Calculated properties

[PBEsol] Na2MnCoAs2 in P-4m2 (remark: doubtful): DOS within ~0.4 eV of EF = 0.580 states/eV per atom, degree of spin polarisation around EF = 1.67 %, maximum local spin moment = 2.353 μB